First-principles data

We ran PET-OMat-S (machine-learned potential) on TlScS2 (P63/mmc) and found that its formation energy is -1.38 eV/atom.
We ran GGA-PBEsol on GeSiO4 (C2221) (remark: doubtful: it includes the strain energy of another functional's geometry) and found that its formation energy is -2.27 eV/atom.
We ran PET-OMat-S (machine-learned potential) on Cd4Hg3ZnTe8 (C2) and found that its formation energy is -0.34 eV/atom.
We ran GGA-PBE on Mo3NaSe3 (P63/m) and found that its formation energy is -0.65 eV/atom.
When LaLuSc2Al4O12 (C2/m) is calculated with optB88-vdW (remark: doubtful: it includes the strain energy of another functional's geometry), the formation energy is -3.53 eV/atom.
When Lu3YO6 (R3) is calculated with SevenNet-0 (machine-learned potential), the formation energy is -3.59 eV/atom.
When Ta3Ge4Si2 (C222) is calculated with PET-OMAD-S (machine-learned potential), the formation energy is -0.40 eV/atom.
We ran PET-OMAD-S+D3(BJ) (machine-learned potential) on BiSbSeTe2 (R3m) and found that its formation energy is -0.21 eV/atom.
When Na5ClBr4 (I4/mmm) is calculated with SevenNet-0 (machine-learned potential), the formation energy is -1.71 eV/atom.
When Sc2GaIn3N6 (Cm) is calculated with WC (remark: doubtful: it includes the strain energy of another functional's geometry), the formation energy is -0.63 eV/atom.
In experiments on Cu2O (Pn-3m), the formation enthalpy is -40.3 kcal/mol, or -0.583 eV/atom (cuprite, 298 K). When Cu2O (Pn-3m) is calculated with SevenNet-l3i5 (machine-learned potential), the formation energy is -0.42 eV/atom.
We ran LDA on a sheet of beta-InSe (P63/mmc) (1 layer) (remark: doubtful: it includes the strain energy of another functional's geometry) and found that its formation energy is -0.43 eV/atom.